DFT results

We ran LAK on r2SCAN geometries on a Zn atom (bonded to 5 O; 3.61 Å from the defect) at interstitial H (charge -1; as H on metal; nearest metals In at 1.8 Å, In at 2.9 Å, Zn at 3.3 Å, In at 3.4 Å and Zn at 3.5 Å) in reduced-density amorphous InGaZnO4 (ρ = 5.24 g cm⁻³) (remark: such values missed their lab check; a learned potential made the glass; usually not the lowest form at this charge) and found that its ⁶⁷Zn quadrupole coupling C_Q (eQV_zz/h) is 24.7 MHz.